DFT results

HSE06+D3(BJ) gives S substituting for O near the interface of amorphous HfO2 on single-layer MoS2 (interface 2, depth 1.4 Å into a-HfO2, 3 hafnium neighbors) (remark: one site in one model; a metastable level; a nearby site is lower; a lower state of another sort isn't counted; includes a wider rearrangement of the stack; its depth differs with its charge; this method missed its lab check) a transition level above valence band of monolayer MoS2 (+4/+3) of 1.10 eV, a transition level below conduction band of monolayer MoS2 (+4/+3) of 1.02 eV, a transition level above valence band of amorphous HfO2 (+4/+3) of 2.00 eV and a transition level below conduction band of amorphous HfO2 (+4/+3) of 3.55 eV.
HISS predicts that Mo substituting for Al near the interface of amorphous Al2O3 on single-layer MoS2 (interface 1, depth 2.9 Å into a-Al2O3, 4 oxygen neighbors) (remark: one site in one model; not converged with the cell's size; the same calculation in HSE06 missed its lab check) has a transition level above valence band of monolayer MoS2 (+2/+1) of 1.37 eV.